First-principles data

| crystal | space group | case | functional | remark | result |
|---|---|---|---|---|---|
| Zn2MgN2 | P-3m1 | V_Zn defect, μi fixed by the host's decomposition phases | r2SCAN with HSE06 band edges | - | formation energy at the VBM for charge state +4 1.13 eV; formation energy at the VBM for charge state +2 1.94 eV; formation energy at the VBM for charge state -2 2.87 eV |
| spinel MgY2S4 | Fd-3m | Y_Mg defect, at the defect's most favorable μ limit | r2SCAN with HSE06 band edges | further charges may be stable | formation energy at the VBM for charge state +1 -2.10 eV; formation energy at the VBM for charge state 0 0.63 eV |
| Ba3P2Se8 | P21/c | As_Se defect, Wyck. 4e, frac. coords 0.12 0.55 0.15, defect's lowest-energy growth limit | r2SCAN+rVV10 with HSE06 band edges | - | formation energy at the VBM for charge state +3 1.71 eV; formation energy at the VBM for charge state +2 1.59 eV; formation energy at the VBM for charge state +1 1.67 eV; formation energy at the VBM for charge state 0 2.50 eV; formation energy at the VBM for charge state -1 3.37 eV |
| Ta2Ca4O9 | P21/c | O_i defect, at the defect's most favorable μ limit | r2SCAN with HSE06 band edges | further charges may be stable | formation energy at the VBM for charge state +2 0.38 eV; formation energy at the VBM for charge state +1 1.36 eV; formation energy at the VBM for charge state 0 2.26 eV; formation energy at the VBM for charge state -1 5.23 eV; formation energy at the VBM for charge state -2 8.07 eV |
| CaWO4 | I41/a | N on O's site, in the growth that favours it most | r2SCAN with HSE06 band edges | - | formation energy at the VBM for charge state +3 -1.37 eV; formation energy at the VBM for charge state +2 -0.59 eV; formation energy at the VBM for charge state +1 0.93 eV; formation energy at the VBM for charge state 0 2.65 eV; formation energy at the VBM for charge state -1 4.93 eV |
| ScLiCs2Cl6 | R-3m | Gd_Li defect, at the defect's most favorable μ limit | r2SCAN+rVV10 with HSE06 band edges | further charges may be stable | formation energy at the VBM for charge state +2 -7.77 eV; formation energy at the VBM for charge state +1 -4.14 eV; formation energy at the VBM for charge state 0 0.53 eV |
| Ir3Si5 | P21/c | V_Si defect, Wyck. 4e, frac. coords 0.26 0.51 0.71, defect's lowest-energy growth limit | r2SCAN with HSE06 band edges | - | formation energy at the VBM for charge state -4 4.56 eV |
| příbramite (CuSbSe2) | Pnma | Cr on Cu's site, in the growth that favours it most | r2SCAN+rVV10 with HSE06 band edges | - | formation energy at the VBM for charge state +2 1.07 eV; formation energy at the VBM for charge state +1 1.01 eV; formation energy at the VBM for charge state 0 1.66 eV |